DFT results

Crystal; Space group; System; Method; Remark; ¹⁴N isotropic hyperfine coupling constant [MHz]; Axial part b of the ¹⁴N hyperfine interaction (A∥ = a_iso + 2b) [MHz]
β-Si₃N₄; P6₃/m; titanium at an interstitial site, charge 0, spin 1, about Ci symmetry, nucleus: N with 3 Si at 1.73 Å, 3.31 Å from the atom with the most spin, mean of 2 alike; r²SCAN on HSE06 geometries; "this charge is never the stable one; in a test radical the isotropic part was over 25% off the all-electron value"; 3.67; 0.45